Computed values

clean (100) facet of the cubic polymorph of TaN (distorted structure), C atom (in C5H7O; bonded to 2 C, and to Ta of the surface) of reacted acetylacetone (enol) (split into C5H7O (on Ta) and OH (on Ta)), coverage = 0.65/nm2; RPBE ΔSCF on r2SCAN+rVV10 geometries (remark: not checked against measurements; the thin slab distorts; the surface is metastable, as it has a lower form; the slab is probably too thin, so it may be 0.4 eV off; other products may be lower); core-level C 1s binding-energy shift (relative to C bonded to O and 2 C in gaseous Hacac, 1.31, 1.38 and 1.49 Å from its heavy neighbours, after adding the adsorbate-free surface's work function) -6.72 eV
gaseous P(CF3), name: (trifluoromethyl)phosphorus; binary-encounter-Bethe (BEB) theory on Hartree-Fock orbitals with an ωB97M-V threshold (remark: not checked against measurements); ionization rate constant K$_{iz}$ for Maxwellian electrons at T$_e$ = 2 eV 1.3e-16 m³/s; ionization rate constant K$_{iz}$ for Maxwellian electrons at T$_e$ = 3 eV 1.1e-15 m³/s; ionization rate constant K$_{iz}$ for Maxwellian electrons at T$_e$ = 5 eV 7.1e-15 m³/s; ionization rate constant K$_{iz}$ for Maxwellian electrons at T$_e$ = 10 eV 4e-14 m³/s
V_O defect in the interface region of a-Al$_2$O$_3$ on a-In$_3$GaZn$_2$O$_8$, site in the amorphous In$_3$GaZn$_2$O$_8$ film, 6.8 Å off interface 1, bonds to 1 gallium, 1 indium and 2 zinc; HSE06 (remark: one site in one model); integrated spin density in charge state +1 1 Bohr magnetons; nearest Zn–Zn spacing across the vacancy for q = +1 2.71 Å; largest atomic Hirshfeld spin population, on Zn, charge state +1 0.31 Bohr magnetons
gaseous B(CF3), name: (trifluoromethyl)boron; ωB97M-V//ωB97X-D3(BJ); change in cation energy upon geometry optimization from the neutral structure -0.24 eV; anion relaxation energy (E$_{relaxed}$ − E$_{neutral}$ geometry) -0.20 eV